First-principles data

Task: estimate the HISS result for a sheet of VSn3SSe7 in Pm (1 layer).
Answer: largest atomic spin magnetic moment 1.515 μB